Simulation summary

r2SCAN+rVV10 gives cubic Ge1 I6 Pb1 Rb2 (space group Fm-3m, #225) a cell volume per atom of 44.3 Å3/atom. r2SCAN predicts that rhombohedral Ba3 Mn2 O9 Ru1 (space group R3m, #160) has a Weiss temperature θ_W of -394 K.